DFT results

AlCl3 adsorbed on bare Ti(0001), coverage 0.84 per nm², intact / r2SCAN+rVV10 (remark: this method missed its lab check; may include a change of the slab's magnetic state; the slab's magnetism is unchecked; the slab's magnetism is probably much exaggerated; at best metastable, as a reacted form is lower in r2SCAN+rVV10) / adsorption energy (against half a free Al2Cl6 molecule) -2.46 eV
non-crystalline In-Ga oxide of metal composition In:Ga = 1:5, O atom (neighbours Ga at 1.84 Å (which has 4 O), Ga at 1.93 Å (6 O), Ga at 1.93 Å (5 O); 3.26 Å from the defect) at an O vacancy (charge 0; the missing O was bonded to 1 In and 3 Ga; nearest metals Ga at 1.3 Å, In at 2.2 Å, Ga at 2.4 Å, Ga at 3.0 Å and In at 3.5 Å) / HSE06 ΔSCF on r2SCAN geometries (remark: not checked against measurements; a learned potential made the glass) / core-level O 1s binding-energy shift (relative to its element's mean in the defect-free film) 0.16 eV
SiH2I2 adsorbed on bare RuAl(110), coverage 1.00 per nm², intact / rev-vdW-DF2 (remark: the same calculation in r2SCAN+rVV10 missed its lab check; at best metastable, as a reacted form is lower in r2SCAN+rVV10) / adsorption energy (negative if bound) -1.55 eV
the gas-phase ion-pair formation e⁻ + InFI2 → InFI⁺ + I⁻ + e⁻ / r2SCAN-D4//ωB97X-D3(BJ) (remark: not checked against measurements) / thermochemical threshold energy at 0 K 7.64 eV
Ge, substitutional Be atom (Be_Ge), charge -2 / DFT-r2SCAN / displacement of Be from the lattice site 0.00 Å
a-In–Ga–Zn–O with cation ratio In:Ga:Zn = 2:1:3, H that isn't a hydroxyl's at an O vacancy holding one H (charge 0; with one electron trapped on metals) / LAK on r2SCAN geometries (remark: not checked against measurements; a learned potential made the glass; such forms are almost never the stable ones; most sites may ionize in a larger cell) / isotropic ¹H hyperfine coupling (mean over 6 sites) 57 MHz / isotropic ¹H hyperfine coupling (lowest of 6 sites) 13 MHz / isotropic ¹H hyperfine coupling (highest of 6 sites) 122 MHz / scatter (1σ) of the isotropic ¹H hyperfine coupling (over 6 sites) 44 MHz
4H-SiC (P63mc), O at the C position (O_C), 4H polytype, hexagonal (h) C site, charge +1, 1 unpaired electron, no free-carrier scattering, 1e20 defects/cm³, averaged over directions / HSE06 (partly with r2SCAN force constants) + T-matrix and Boltzmann transport (remark: the same calculation in r2SCAN missed its lab check on dopants that give free carriers; the defect's scattering is probably a little low; leaves out scattering by the defect's spin or reorientation; from a small supercell, whose images affect the defect strongly) / lattice thermal conductivity at 300 K (with only the defect's force-constant change) 224 W/(m K)
HfI4 on clean Cu2O(111), coverage 0.81 per nm², intact / HSE06-D3//r2SCAN+rVV10 (remark: not checked against measurements; partly dissociated, with a bond stretched by over 18%; the surface is metastable, as it has a lower form; at best metastable, as a reacted form is lower in r2SCAN+rVV10; a bond of the surface opens) / adsorption energy (negative if bound) -5.56 eV
Cl at the (11-21)[1-100] symmetric tilt boundary in hexagonal close-packed Ru, 1.19 solute atoms per nm² / DFT-r2SCAN (remark: this method missed its lab check) / segregation energy from its most stable site in bulk Ru (negative if bound) (most stable site) -1.13 eV
gas-phase reaction SiMe3(NC4H8) + H2O → SiMe3(OH) + pyrrolidine, NC4H8: pyrrolidino / transition-state theory on ωB97M-V//PBE0-D3(BJ) (remark: not checked against measurements; the barrier from the reactants' complex may be much higher) / log10 of the rate per molecule in s⁻¹ under 100 Pa of the co-reactant (200 °C) -7.1 / log10 of the rate per molecule in s⁻¹ under 100 Pa of the co-reactant (300 °C) -5.6 / log10 of the rate per molecule in s⁻¹ under 100 Pa of the co-reactant (400 °C) -4.4
Al (Fm-3m), Cu-Ti pair (Cu on Al's site and Ti on Al's site), 108-site supercell, 4.85 Å apart, on lattice sites 4.88 Å apart, sharing 2 host neighbours / RPBE on rescaled r2SCAN geometries (remark: the same calculation in r2SCAN missed its lab check on indium's pairs in Cu and Ag; takes r2SCAN's k-mesh correction, which is too large for this functional; may not be converged with the k-mesh) / binding energy (positive if they attract) 0.070 eV
reaction Ir(MeCp)* → Ir(cyclo[C(CH2)CHCHCHCH])* + H* on Ir(211) / r2SCAN+rVV10//rev-vdW-DF2 (remark: this method puts whole depositions too far uphill) / reaction energy (each species adsorbed separately) -1.11 eV
amorphous InGaZnO4 (cooled at 270 K/ps), O atom (bonded to 2 In and 1 Ga; 3.72 Å from the defect) at an O vacancy holding one H (charge +1; as H on metal; the missing O was bonded to 1 In, 1 Ga and 1 Zn; nearest metals Ga at 2.0 Å, In at 2.1 Å, Zn at 2.7 Å, In at 3.1 Å and Ga at 3.4 Å) / DFT-r2SCAN (remark: such values missed their lab check; a learned potential made the glass) / quadrupole coupling C_Q of ¹⁷O 5.30 MHz / field-gradient asymmetry η 0.71
a free-standing (111) film of 5 cation layers cut from monoclinic (P21/c) HfO2, with 1 NH3 taken up on each face per 49 Å² cell / one-shot HSE06 on r2SCAN+rVV10 orbitals and geometries (remark: this method missed its lab check; sensitive to the arrangement of H; the k-mesh can miss a band edge) / ionisation energy (from the bulk band edge, mean of both faces) 6.87 eV
MoOBr3 on Si-terminated tetragonal MoSi2(112) / rev-vdW-DF2 (remark: some starts fell apart, so it may be short-lived) / shortest bond from adsorbate Mo to surface Si 2.50 Å / shortest bond from adsorbate Mo to surface Mo 3.20 Å / shortest bond from adsorbate Br to surface Si 2.38 Å / shortest bond from adsorbate O to surface Si 1.73 Å / shortest bond from adsorbate O to surface Mo 2.42 Å / longest Mo-Br bond length within the adsorbate 2.90 Å
(0001) face of beta-Si3N4 carrying 6.0 NH2 and 6.0 NH groups per square nanometer, etch step (*N)ZrF3 + H2O(g) → *NH + ZrF3(OH)(g) (H2O breaking the last Zr-N back bond; once the site has reacted with 2 HF; Zr in place of the reacting Si atom; the site also has a dative bond to *NH2), 1.50 nm² cell / HSE06-D3(BJ)//r2SCAN+rVV10 with a ωB97M-V cluster correction (remark: r2SCAN+rVV10 missed its lab check on barriers) / activation barrier (from the adsorbed state) 0.73 eV / transition-state energy (relative to the separated reactants) 0.22 eV / reverse barrier (from the adsorbed products) 1.11 eV / overall barrier (largest rise from any state to a later one, desorption included) 1.90 eV